First-principles data

[RPBE] diffusion of the pair of substitutional Ru and a vacancy on Si sites along the (112)[1-10] symmetric tilt grain boundary in C11b WSi2 (remark: not checked against measurements): Em along [1-10] = 2.10 eV, Em along [11-1] = 2.23 eV, minimum migration barrier over directions, relative to the bulk value = 1.19 eV, migration barrier in the easiest direction minus the bulk's, plus the segregation energy = -1.21 eV
[r2SCAN meta-GGA] diffusion of the pair of substitutional Cl and a vacancy on N sites along the (11-22) twin boundary in WC-type TaN (remark: not checked against measurements): Em along [1-100] = 3.56 eV, Em along [11-2-3] = 3.25 eV
[r2SCAN meta-GGA] diffusion of the pair of substitutional Ti and a vacancy on Si sites in bulk fluorite NiSi2 (remark: not checked against measurements): migration barrier Em = 1.37 eV
[RPBE on r²SCAN geometries] Al3Ni2 (P-3m1), vacancy-assisted Mg migration, substitutional on the Al site, paired with V_Al (remark: not checked against measurements; an upper bound; activation energies built on it missed their lab check): in-plane migration barrier, (001) plane = 0.89 eV, upper bound on the migration barrier for three-dimensional diffusion = 1.19 eV, energy of the highest solute–vacancy exchange transition state above the lowest-energy solute–vacancy pair = 0.26 eV